Computed values

Calculations on the scandium telluride Sc₄Te (P4̄2₁c) with DFT-PBE (remark: doubtful: it includes the strain energy of another functional's geometry) yield a ΔHf of -0.37 eV atom⁻¹.

With DFT-r2SCAN, we obtain for the magnesium carbide MgC₂ (I4/mmm) a volume per atom of 12.2 Å3/atom.